{"compound": "ordered Mg0.2Cd0.2Hg0.6Se", "space_group": "R3m", "method": "GGA-PBEsol", "calculated band gap [eV]": 0.00}
{"compound": "Sr2HfS4", "space_group": "I4/mmm", "system": "on the lattice of Ba2HfS4", "method": "r²SCANh", "calculated band gap [eV]": 1.69}
{"compound": "LiMnCl6", "space_group": "C2/m", "method": "HSE", "calculated band gap [eV]": 1.16}
{"compound": "Au2PSe4", "space_group": "I-42m", "method": "r²SCAN", "calculated band gap [eV]": 0.00}
{"compound": "magnesium sulfide", "space_group": "P42/mnm", "method": "rSCAN", "calculated band gap [eV]": 3.93}
{"compound": "Ni5SnSb", "space_group": "P4/mmm", "system": "lattice fixed to that of Pt5SnSb", "method": "HSE", "calculated band gap [eV]": 0.00}
{"compound": "TiMo3CN", "space_group": "Imm2", "method": "HSE", "calculated band gap [eV]": 0.00}
{"compound": "NiAgAl2", "space_group": "R3m", "method": "HSE", "calculated band gap [eV]": 0.00}